DFT results

We ran DFT (PBEsol) on a (100) film of PtSi (about 11 Å thick, with Al for the outermost Si) and found that its average DOS within approximately ±0.2 eV of the Fermi level is 0.447 states/eV per atom.
We ran DFT (PBEsol) on W substituting for Ta (next to 4 Nb and 4 Ta) in Ta3Nb [Fm-3m] (1 in 24) and found that its average DOS within approximately ±0.4 eV of the Fermi level is 1.254 states/eV per atom.
When the (010) surface of Al5PAs4 [Cm] (4.0 Å film) is calculated with HSE06@PBE, the ionization potential (IP) is 6.13 eV.
When La2GeI2 [C2/m, #12] is calculated with PBEsol0, the theoretical electronic band gap is 1.33 eV.
When TiGeO4 [P63mc, #186] is calculated with DFT (PBEsol), the volumetric mass density is 2.256 g/cm^3, the average nearest-neighbor distance ⟨dNN⟩ is 1.748 Å, the cell parameter a is 5.771 Å, the unit-cell edge length c is 9.416 Å, the average distance from Ti to its 4 nearest neighbors is 1.795 Å and the average distance from Ge to its 4 nearest neighbors is 1.738 Å.
We ran PET-OMAD-S (machine-learned potential) on the (11-20) surface of InGaZnO4 [R3m] (6.6 Å film) and found that its γ_surf is 1.09 J m-2.
We ran DFT (PBEsol) on the (10-10) facet of Al2S3 [R-3c, #167] (3.5 Å film) and found that its ionization potential (IP) is 6.31 eV.
We ran SevenNet-l3i5 (machine-learned potential) on a neutral Si vacancy (V_Si) (site 6 of 14) in GeSi14C [P3m1, #156] (48-atom cell, from the pure elements) and found that its formation energy E_f is 2.66 eV.
We ran DFT (LDA) on the (001) facet of beta-La (5.1 Å film) and found that its workfunction is 2.97 eV. Experiment gives La (α, hexagonal, P63/mmc) a work function of 3.5 eV.
We ran r2SCAN+rVV10 on the (001) surface of Pd3B [Pnma] (12.1 Å film) and found that its theoretical electronic band gap is 0.00 eV. Measurements on bulk Pd3B (Pnma) find a band gap of 0 eV (metallic, no gap).
When HfSnZrTiS8 [P2/m] is calculated with rev-vdW-DF2 (remark: doubtful: it includes the strain energy of another functional's geometry), the formation energy is -1.32 eV/atom.
When the (001) facet of LiAlSi [P4/nmm, #129] (19.9 Å film) is calculated with RPBE+D3, the average DOS within approximately ±0.2 eV of the Fermi level is 0.168 states/eV per atom.